DFT results

Experimentally, MgGa2O4 (Fd-3m) has a density of 5.317 g/cm³ (spinel, single crystal, X-ray density).
Q: What does DFT (r2SCAN) give for spinel magnesium gallate?
A: The density is 5.20 g/cm³, the energy above competing phases is 21 meV/atom and the cohesive energy is 5.03 eV/atom.

Measurements on YS2 (phase not stated) find a density of 4.35 g/cm³ (x-ray).
Task: estimate the DFT (r2SCAN) result for YS2 (space group P21/c).
Answer: density 4.19 g/cm³, energy above competing phases 19 meV/atom and cohesive energy 5.32 eV/atom

Task: estimate the DFT (r2SCAN) result for PdBe₂ (space group Fddd, no. 70).
Answer: density 6.69 g/cm³, energy above competing phases 33 meV/atom, cohesive energy 4.31 eV/atom and states at Fermi level 0.20 per eV per atom

Task: estimate the DFT (r2SCAN) result for TiHg (space group P4/mmm, no. 123).
Answer: density 11.09 g/cm³, energy above competing phases -29 meV/atom, cohesive energy 2.70 eV/atom and states at Fermi level 0.67 per eV per atom

Task: estimate the r2SCAN+rVV10 result for K3AuI6 (space group P21/c).
Answer: density 4.43 g/cm³, energy above competing phases 29 meV/atom and cohesive energy 2.55 eV/atom

Task: estimate the DFT (r2SCAN) result for Ca2V2O7 (space group C2/m).
Answer: density 3.02 g/cm³, energy above competing phases -47 meV/atom and cohesive energy 6.05 eV/atom

Task: estimate the DFT (r2SCAN) result for NaHf5N6 (space group C2/m).
Answer: density 11.91 g/cm³, energy above competing phases 8 meV/atom, cohesive energy 6.92 eV/atom and states at Fermi level 0.22 per eV per atom

Q: What does DFT (r2SCAN) give for NiSi2P3 (space group Imm2)?
A: The density is 3.35 g/cm³, the energy above competing phases is 5 meV/atom, the cohesive energy is 4.34 eV/atom and the states at Fermi level is 0.20 per eV per atom.